[PET-MAD-S 1.6 (machine-learned potential)] trigonal MgCd₂ZnS₄ [P3m1]: frequency of the lowest Γ-point optical mode (negative values denote imaginary frequencies) = 34.41 cm^-1, directionally averaged lattice thermal conductivity κ_L at 300 K = 7.005 W/(m K), lattice contribution to the thermal conductivity normal to the c axis at 300 K = 8.119 W/(m K), κ_L along the c axis at 300 K = 4.778 W/(m K), Tr(κ_L)/3 at 300 K with zero isotopic mass variance = 7.239 W/(m K)
[PBEsol] monoclinic Ba₂Sn₃O₈ [C2/m]: effective mass of electrons = 0.37 m0
[r2SCAN] tetragonal HfS [I4₁md], -2% isotropic strain within the (001) plane: volume per atom = 16.7 Å³/atom
[SevenNet-0 (machine-learned potential)] tetragonal Hg₂SnGeP₄ [I-4], in the Hg₂SnGeAs₄ lattice: frequency of the lowest Γ-point optical mode (negative values denote imaginary frequencies) = 23.14 cm^-1
[PET-OMat-S (machine-learned potential)] rhombohedral LaPt₄Al₃ [R-3m], under biaxial strain of +2.25% in the (11-20) plane, other dimensions fixed: frequency of the lowest Γ-point optical mode (negative values denote imaginary frequencies) = 55.34 cm^-1
[optB88-vdW] monoclinic SnTiSi₂O₇ [C2]: direction-averaged hole mass m_h (harmonic mean) = 1.770 m0
[r2SCAN] hexagonal In₃PAs₂ [P6₃mc]: frequency of the lowest Γ-point optical mode (negative values denote imaginary frequencies) = 29.54 cm^-1, directionally averaged lattice thermal conductivity κ_L at 300 K = 27.52 W/(m K), lattice contribution to the thermal conductivity normal to the c axis at 300 K = 29.40 W/(m K), κ_L along the c axis at 300 K = 23.76 W/(m K), Tr(κ_L)/3 at 300 K with zero isotopic mass variance = 27.58 W/(m K)
[OFR2] orthorhombic Pt₂SeS [Fmmm], uniaxially strained by -2.25% along [100], zero transverse strain: calculated E_g = 0.22 eV